Simulation summary

* bare Si0.5Ge0.5(100), with buckled dimers (p(2×2)), F atom (bonded to Si of the surface) of reacted BF3 (split into BF2 (on Ge) and F (on Si)), coverage 0.82 per nm²: r²SCAN on r²SCAN+rVV10 geometries (remark: one random arrangement of the alloy; other products may be lower) atoms-in-molecules (AIM) charge on F in the ground state -0.86 e, q_Bader(F) with the core hole (hole charge included) -0.06 e, screening electrons gained by the adsorbate with the core hole (Bader count, which overstates charge transfer) 0.15
* bare m-HfO2(-111) surface, F atom (in F4Ta; bonded to Ta; one of 2 alike) of reacted TaF5 (split into F4Ta (on Hf and O) and F (on Hf)), coverage 0.76 per nm²: r²SCAN on r²SCAN+rVV10 geometries (remark: other products may be lower) atoms-in-molecules (AIM) charge on F in the ground state -0.66 e, q_Bader(F) with the core hole (hole charge included) 0.04 e, screening electrons gained by the adsorbate with the core hole (Bader count, which overstates charge transfer) 0.28, initial-state ΔBE(F 1s) range across like atoms (max − min) 0.27 eV
* CaF2 (Fm-3m), Na on Ca's site next to interstitial H, charge 0, atom: F with 1 H at 1.13 Å, 1 F at 2.26 Å, 3 Ca at 2.48 to 2.52 Å and 1 Na at 2.54 Å, 1.1 Å from the defect: r²SCAN QTAIM atomic charge of F in the ground state -0.81 e, shift in the QTAIM atomic charge of F from its value in the defect-free crystal 0.04 e
* hydroxylated (001) surface of anatase TiO2 with 4.7 terminal OH groups per nm², F atom (in F2HOTi; bonded to Ti; accepting an H bond from O; one of 2 alike) of the adsorbed product of the step O-TiF3* + H2O → O-TiF2(OH)* + HF (earlier: TiF4 binds at O-H and loses F as HF), coverage 0.78 per nm²: r²SCAN on r²SCAN+rVV10 geometries (remark: the real surface's full reconstruction is left out; the product may have lower forms) atoms-in-molecules (AIM) charge on F in the ground state -0.68 e, q_Bader(F) with the core hole (hole charge included) 0.03 e, screening electrons gained by the adsorbate with the core hole (Bader count, which overstates charge transfer) 0.30, initial-state ΔBE(F 1s) range across like atoms (max − min) 0.28 eV
* amorphous SiO2 bearing 2.1 trimethylsiloxy (OSiMe3) groups and 2.1 OH per nm², F atom (bonded to Mo; one of 6 alike) of intact adsorbed MoF6, coverage 0.69 per nm²: r²SCAN on r²SCAN+rVV10 geometries (remark: one small patch, and a learned potential made the glass; the surface is metastable, as it has a lower form; at best metastable, as a reacted form is lower) atoms-in-molecules (AIM) charge on F in the ground state -0.55 e, initial-state ΔBE(F 1s) range across like atoms (max − min) 0.19 eV
* hydroxylated monoclinic ZrO2(-111), with 4.5 bridging OH per nm², F atom (bonded to C, and to Zr of the surface) of intact adsorbed hexafluorobutadiene, coverage 0.75 per nm²: r²SCAN on r²SCAN+rVV10 geometries atoms-in-molecules (AIM) charge on F in the ground state -0.66 e, q_Bader(F) with the core hole (hole charge included) 0.02 e, screening electrons gained by the adsorbate with the core hole (Bader count, which overstates charge transfer) 0.25
* bare h-La2O3(0001), F atom (in C4F3; bonded to C; F-C 1.36 Å; one of 2 alike) of reacted hexafluorobutadiene (split into 3 × F (on La) and C4F3 (on La and O)), coverage 0.83 per nm²: r²SCAN on r²SCAN+rVV10 geometries (remark: other products may be lower; a little less sure, as it converged slowly) q_Bader(F) with the core hole (hole charge included) 0.05 e, screening electrons gained by the adsorbate with the core hole (Bader count, which overstates charge transfer) 0.28
* wurtzite ZnO(10-10) face after fluorination to 11.9 F atoms per nm², surface F atom (bonded to 2 Zn, and to In of the adsorbate; 0.1 Å below the adsorbate-free surface's top heavy atom) beside reacted InMe3 (split into C2H6In (on F and O) and CH3 (on Zn)), coverage 0.75 per nm²: r²SCAN on r²SCAN+rVV10 geometries (remark: the surface is metastable, as it has a lower form; other products may be lower) atoms-in-molecules (AIM) charge on F in the ground state -0.79 e, q_Bader(F) with the core hole (hole charge included) -0.04 e